DFT results

At the r2SCAN+rVV10//rev-vdW-DF2 level, CCHCHC on CN/Ru(0001) at a precoverage of 2.0 CN/nm² (1.02 nm² cell) (remark: the same calculation in rev-vdW-DF2 missed its lab check on clean surfaces) shows a ΔE_form (ref. CH₄(g) and H₂(g)) of 3.95 eV and a ΔΔE_ads vs. clean surface (positive = weaker binding) of 0.14 eV.
At the HSE06 level, missing oxygen atom in amorphous In-Ga-Zn oxide with In, Ga and Zn in the atomic ratio 1:3:6 (mean over 3 sites with 1 Ga + 2 Zn around the O site, Fermi level at the conduction band minimum, against ½O2) (remark: a learned potential made the glass; not checked against measurements; some of its traps are shallow in r2SCAN, and may ionise in a larger cell) shows an E_form, charge state 0 of 3.32 eV.